DFT results

compound & system & method & remark & result \\
\hline
a-SiO$_2$ terminated by OH at an areal density of 4.1 nm⁻² & band of the Si-O stretch of OH bonded to Si (mixed with the motion of the slab's own bonds; the lower in wavenumber of 2 such; one mode per cell) at the reacting site before the step O-H* + SiHCl3 → O-SiHCl2* + HCl, 1.5 nm² surface cell & r²SCAN+rVV10 & such values missed their lab check in r2SCAN+rVV10; one small patch, and a learned potential made the glass; less sure, as it couples to atoms that were held & harmonic frequency 924 cm⁻¹; harmonic frequency of the deuterated isotopologue (D replacing H) 907 cm⁻¹ \\
H-terminated Si(100)-(2×1) (one H per dimer atom) & band of the Si-H stretch of SiH bonded to three Si (one mode per cell) at the reacting site before the step Si-H* + HfCl4 → Si-Cl* + HfHCl3, 1.2 nm² surface cell & r²SCAN+rVV10 & - & harmonic frequency 2156 cm⁻¹; anharmonicity-corrected wavenumber (Morse model) 2075 cm⁻¹; harmonic frequency of the deuterated isotopologue (D replacing H) 1551 cm⁻¹ \\